* Ti5NbC3 in C2/m: r2SCAN+rVV10 K0 154 GPa